Calculated properties

We ran DD-PBE0 on HSE06 geometries on S on O's site in monoclinic HfO2 [P21/c] (charge -1, spin 1/2, on the O site with 3 Hf at a mean 2.08 Å, about C1 symmetry, nucleus: Hf with 7 O at 2.05 to 2.24 Å, 3.49 Å from the atom with the most spin) and found that its local spin population from Voronoi analysis is 0.014 electrons.
When the reaction O-H* + Ta(NMe2)5 → O-Ta(NMe2)4* + HNMe2 (Ta(NMe2)5 = pentakis(dimethylamido)tantalum) at a full inhibitor layer of bis(dimethylamino)dimethylsilane (bound by SiMe2(NMe2)2 + H* → SiC4H12N* + C2H7N; 0.7 per nm²) on methylated amorphous SiO2 with 2.8 Si-CH3/nm² and 1.4 OH/nm² (model of SiOCH) (surface cell area 1.45 nm², p = 10 Pa) is calculated with transition-state theory on r²SCAN+rVV10 (remark: not checked against measurements; from a constrained structure, not a true saddle; one patch of a glass that a learned potential made; the slab may have a lower form; with estimated vibrations), the common logarithm of the net per-site reaction rate in s⁻¹ at 150 °C, competition from other reactions ignored is -6.2, the common logarithm of the net per-site reaction rate in s⁻¹ at 250 °C, competition from other reactions ignored is -5.4 and the common logarithm of the net per-site reaction rate in s⁻¹ at 350 °C, competition from other reactions ignored is -4.8.
When the product complex of the gas-phase protolysis CoCp2 + HI → CoCpI + CpH (doublet state) is calculated with ωB97X-D3(BJ), the relative entropy at 298 K and 1 bar (vs. separated reactants) is -135.6 J/(mol K), the Σq_Hirshfeld (atoms of reactant 1) is 0.23 e and the α minus β electron population on the first reactant's atoms is 0.99.
We ran CCSD(T)//ωB97X-D3(BJ) on the gas-phase dissociative electron attachment e⁻ + Se(OMe) → Se⁻ + OCH3 (remark: not checked against measurements) and found that its thermochemical threshold at 0 K is 0.42 eV.
When gaseous TaCl4(SMe2) (name: tetrachloro(dimethyl sulfide)tantalum) is calculated with ωB97M-V//ωB97X-D3(BJ) (remark: not checked against measurements), the adiabatic ionization energy is 6.76 eV.
When SiH4/InP(100)-(2×2), P dimers with one H apiece (adsorbed without dissociation, 0.72/nm²) is calculated with HSE06-D3//r²SCAN+rVV10 (remark: not checked against measurements), the E_ads (negative for stable adsorption) is -0.40 eV.
When the gas-phase electron-impact dissociative ionization Rh(OH)2 + e⁻ → OH⁺ + Rh(OH) + 2e⁻ is calculated with r²SCAN-D4//ωB97X-D3(BJ) (remark: not checked against measurements), the thermochemical threshold at 0 K is 16.42 eV.
We ran r²SCAN+rVV10 on one Ca atom on a freestanding ML h-BN membrane with a double-vacancy (DV) defect (transition state for permeation through the layer) and found that its distortion energy of the sheet is 2.01 eV.